Relaxed structures from a DFT study of the etch step (*Ge)2(*GeI)GeI + I2(g) → (*Ge)(*GeI)GeI2 + *GeI (I2 breaking the Ge-Ge back bond) on Ge(100)-(2×1), with one I on each dimer atom

They can include metastable forms, forms that only their symmetry keeps from distorting, and reference structures, such as a clean host or a free molecule. Many lattices were held, and may come from another functional. Learned potentials proposed many of the starting structures, and made any amorphous part.

A slab (56 Ge, 16 H and 10 I atoms), relaxed in r2SCAN+rVV10 with the first 32 atoms held:
82
Lattice="11.3135 0 0 0 11.3135 0 0 0 30" pbc="T T F"
H 3.677 0.848 6.007
H 9.331 0.846 6
H 4.808 1.98 6.007
H 10.467 1.982 6
H 0.846 3.674 6
H 6.505 3.677 6.007
H 1.982 4.811 6
H 7.637 4.808 6.007
H 3.674 6.503 6
H 9.334 6.505 6.007
H 4.811 7.639 6
H 10.465 7.637 6.007
H 0.848 9.334 6.007
H 6.503 9.331 6
H 1.98 10.465 6.007
H 7.639 10.467 6
Ge 2.828 0 6.937
Ge 8.485 0 6.937
Ge 0 2.828 6.937
Ge 5.657 2.828 6.937
Ge 2.828 5.657 6.937
Ge 8.485 5.657 6.937
Ge 0 8.485 6.937
Ge 5.657 8.485 6.937
Ge 1.414 1.414 8.352
Ge 7.071 1.414 8.352
Ge 4.243 4.243 8.352
Ge 9.899 4.243 8.352
Ge 1.414 7.071 8.352
Ge 7.071 7.071 8.352
Ge 4.243 9.899 8.352
Ge 9.899 9.899 8.352
Ge 5.66 0.027 9.73
Ge 8.483 8.479 9.748
Ge 11.284 0.019 9.766
Ge 8.511 2.812 9.763
Ge 2.794 2.867 9.771
Ge 0.01 5.648 9.812
Ge 5.641 5.667 9.78
Ge 2.867 8.429 9.754
Ge 1.395 9.838 11.05
Ge 4.238 1.445 11.105
Ge 7.078 4.229 11.127
Ge 7.108 9.957 11.121
Ge 9.841 7.054 11.197
Ge 9.9 1.44 11.266
Ge 1.446 4.267 11.312
Ge 4.257 7.058 11.288
Ge 2.787 11.283 12.373
Ge 5.726 2.784 12.517
Ge 0.027 8.453 12.516
Ge 8.396 5.629 12.633
Ge 5.685 8.63 12.555
Ge 11.274 2.882 12.745
Ge 8.515 11.254 12.666
Ge 2.921 5.612 12.844
Ge 1.45 1.302 13.887
Ge 4.118 9.956 13.928
Ge 6.986 1.293 14.007
Ge 7.127 7.298 14.009
Ge 10.022 9.866 14.047
Ge 1.322 7.05 14.092
Ge 4.452 4.068 14.156
Ge 9.76 4.274 14.182
Ge 3.259 2.239 15.171
Ge 2.261 8.984 15.227
Ge 5.039 0.427 15.298
Ge 0.597 10.836 15.327
Ge 8.071 2.946 15.395
Ge 10.719 6.188 15.439
Ge 9.047 8.072 15.357
I 5.092 7.158 15.602
Ge 6.088 4.155 16.257
I 1.833 3.697 16.719
I 9.174 1.923 17.398
I 5.609 10.707 17.514
I 2.671 8.175 17.635
I 8.991 9.139 17.65
I 0.934 0.125 17.796
I 7.494 5.731 17.759
I 11.039 5.873 17.976
I 5.102 2.972 18.305
